Computed values

| Compound | Space group | System | Method | Result |
|---|---|---|---|---|
| monoclinic titanium trisulfide | P2<sub>1</sub>/m, No. 11 | - | r2SCAN+rVV10 | phonon MFP at 50% of cumulative κ<sub>L</sub> at 300 K from the Boltzmann transport equation with r2SCAN 32.8 nm; direction-averaged phonon thermal conductivity of the isotopically pure crystal at 300 K from the Boltzmann transport equation with r2SCAN 8.57 W/mK; 4ph scattering rate Γ<sub>4ph</sub> normalised by the total rate for heat-carrying modes at 300 K (BTE with r2SCAN force constants) 11 %; κ<sub>lat</sub> along the highest-conductivity axis (T = 300 K, r2SCAN+rVV10) 16.1 W/mK |
| monoclinic Ca1 Co2 O6 Pd1 | C2/m, No. 12 | temperature: 300 | r²SCAN | phonon MFP at 50% of cumulative κ<sub>L</sub> at 300 K from the Boltzmann transport equation with r2SCAN 42.3 nm |
| tetragonal La2 O4 Te1 Th1 | P4/mmm, No. 123 | temperature: 300 | r²SCAN | phonon MFP at 50% of cumulative κ<sub>L</sub> at 300 K from the Boltzmann transport equation with r2SCAN 25.0 nm |
| hexagonal Cu1 La3 Se7 Si1 | P6<sub>3</sub>, No. 173 | - | r2SCAN+rVV10 | phonon MFP at 50% of cumulative κ<sub>L</sub> at 300 K from the Boltzmann transport equation with r2SCAN 36.9 nm; direction-averaged phonon thermal conductivity of the isotopically pure crystal at 300 K from the Boltzmann transport equation with r2SCAN 1.91 W/mK; 4ph scattering rate Γ<sub>4ph</sub> normalised by the total rate for heat-carrying modes at 300 K (BTE with r2SCAN force constants) 4 %; κ<sub>L</sub> along the highest-κ direction at 300 K (r2SCAN, BTE) 2.19 W/mK |
| 2H-tin disulfide | - | - | r2SCAN+rVV10 | phonon MFP at 50% of cumulative κ<sub>L</sub> at 300 K from the Boltzmann transport equation with r2SCAN 65.4 nm; direction-averaged phonon thermal conductivity of the isotopically pure crystal at 300 K from the Boltzmann transport equation with r2SCAN 11.78 W/mK; 4ph scattering rate Γ<sub>4ph</sub> normalised by the total rate for heat-carrying modes at 300 K (BTE with r2SCAN force constants) 4 %; κ<sub>lat</sub> along the highest-conductivity axis (T = 300 K, r2SCAN+rVV10) 16.2 W/mK |